Simulation summary

optB86b-vdW gives bilayer ZnI2 in the CdI2 structure, parallel, AbC AbC stacked (stacking sequence read from the bottom up, capital letters denote anions) (remark: not checked against measurements) an interlayer C-mode frequency (rigid-layer approximation) of 12.5 1/cm and a rigid-layer LBM frequency of 24.2 1/cm.
optB86b-vdW predicts that a bilayer of H-MoSTe (S-Mo-Te from the bottom) on H-MoSTe (Te-Mo-S from the bottom) in AbA BaB stacking (sites lettered from the bottom, anions in capitals) (remark: not checked against measurements) has an interlayer C-mode frequency (rigid-layer approximation) of 14.8 1/cm and a rigid-layer LBM frequency of 31.8 1/cm.